{"compound": "Cu2Ag3Co", "space_group": "P4mm, no. 99", "system": "pressurized to 3 GPa", "method": "DFT-LDA", "D(E) averaged from about 0.2 eV below to about 0.2 eV above EF [states/eV per atom]": 0.805, "near-EF spin polarization [%]": -62.90, "largest on-site spin moment [μ_B]": 1.518}
{"compound": "In5P2As3", "space_group": "Cm", "method": "r²SCAN+D3(BJ)", "remark": "doubtful: it includes the strain energy of another functional's geometry", "ΔHf [eV/atom]": -0.36}
{"compound": "α-Zr", "system": "biaxially strained by +1.5% in the (10-10) plane", "method": "EAM (force field)", "ΔE vs. the undeformed cell [meV per atom]": 4.940, "mean in-plane stress (negative in compression) [GPa]": 2.247}
{"compound": "Cu2NbTi", "space_group": "P4mm, no. 99", "system": "constrained to the TiMoCu2 lattice", "method": "r²SCAN", "theoretical band gap [eV]": 0.00}
{"compound": "BiSbTe3", "system": "sheet", "method": "TPSS", "conduction-band effective mass [m0]": 0.10}
{"compound": "HfSnS4", "space_group": "Imma", "method": "AM05", "theoretical Eg (direct) [eV]": 0.295}
{"compound": "PbSbAsO6", "space_group": "P312, no. 149", "system": "biaxially strained by +1% in the (0001) plane", "method": "GGA-PBE", "ΔE vs. the undeformed cell [meV per atom]": 2.270, "mean in-plane stress (negative in compression) [GPa]": 2.763}
{"compound": "EuRh2As2", "space_group": "I4/mmm", "system": "on the lattice of EuFe2As2", "method": "GGA-PBE", "remark": "doubtful", "D(E) averaged from about 0.2 eV below to about 0.2 eV above EF [states/eV per atom]": 0.807, "near-EF spin polarization [%]": 26.80}